We ran r2SCAN+rVV10//rev-vdW-DF2 on the elementary step SiHN(CH<sub>2</sub>CH(CH<sub>3</sub>)(O))(CH<sub>3</sub>)<sub>2</sub>* → SiN(CH<sub>2</sub>CH(CH<sub>3</sub>)(O))(CH<sub>3</sub>)<sub>2</sub>* + H* on the (111) surface of nickel (remark: not checked against measurements) and found that its reaction energy (each species adsorbed separately) is -0.26 eV.
When the reaction CH3* + H* → CH4(g) (recombinative desorption) at two top atoms that face each other across a trough (Ga-CH3 and Sb-H) on GaSb (110) surface, otherwise clean (surface supercell of 1.58 nm²) is calculated with ωB97M-V//r2SCAN+rVV10 (remark: not checked against measurements), the reaction energy (to the separated products) is -0.70 eV, the reaction energy (to the adsorbed products, before desorption) is -0.92 eV and the desorption energy of the gaseous product is 0.22 eV.
When the reaction Rh(cyclo[CH2CH2CHCHCH2CHCHCH])(EtCp)* → Rh(EtCp)* + cyclo[CH2CH2CHCHCH2CHCHCH]* on Rh(100) is calculated with RPBE//rev-vdW-DF2 (remark: this method puts whole depositions too far uphill; a bond is so stretched that an adsorbate may be little more than its pieces), the reaction energy (each species adsorbed separately) is -0.96 eV.
We ran rev-vdW-DF2 on SiH<sub>2</sub>Cl<sub>2</sub>* → SiHCl<sub>2</sub>* + H* on a CoSi(100) slab (Co/Si-terminated) with a preadsorbed EtCp coverage of 1.9 nm⁻² (A = 1.56 nm²) (remark: not checked against measurements; it may split as it lands) and found that its reaction energy (each species adsorbed separately) is 0.19 eV.
We ran r2SCAN+rVV10//rev-vdW-DF2 on the dissociation of adsorbed HCl into adsorbed Cl and H on Al-terminated Ni<sub>2</sub>Al<sub>3</sub>(10-11) (remark: not checked against measurements) and found that its reaction energy (each species adsorbed separately) is -2.38 eV.
We ran r2SCAN+rVV10//rev-vdW-DF2 on the dissociation of adsorbed Si<sub>2</sub>H<sub>6</sub> into 2 adsorbed SiH<sub>3</sub> on Si-terminated HfSi(210) (b < c < a setting) (remark: not checked against measurements; an adsorbate has partly split) and found that its reaction energy (each species adsorbed separately) is -0.13 eV.
When the reaction Si-O + HBr → Si-Br + H-O of one molecule with one Si-O bond in normal-density amorphous SiO<sub>2</sub> generated by bond switching (site selected as typical, Si–O distance 1.6 Å, first shell of 4 O for the attacked Si and 2 Si for the leaving O, Si–O–Si = 147°) is calculated with rev-vdW-DF2 on r2SCAN+rVV10 geometries (remark: the same calculation in r2SCAN+rVV10 missed its lab check on reaction energies; the glass is a bond-switching model; the attacked bond doesn't fully break), the reaction energy (from the free gas and the empty glass, negative if favourable) is 1.54 eV.
When CH<sub>3</sub>NCH<sub>2</sub>(ads) → CH<sub>3</sub>NCH(ads) + H(ads) on CoSi<sub>2</sub>(110) with mixed Co/Si termination is calculated with rev-vdW-DF2 (remark: not checked against measurements), the reaction energy (each species adsorbed separately) is 0.14 eV.